bilayer of GaSe-type GaInS2 (S-Ga-In-S from the bottom) on GaSe with its upper layer shifted 5/6 of the cell's long diagonal from AbbA AbbA stacking, sites lettered from the bottom, anions in capitals, strained to a common lattice, AbbA BccB is at 1/3 | r2SCAN+rVV10 (remark: not checked against measurements) | total energy relative to the AbbA BccB-stacked bilayer: 44.98 meV per unit cell | interlayer spacing d (between the facing atomic planes): 3.605 Å | Δφ (electrostatic potential in vacuum, above minus below): -372.5 mV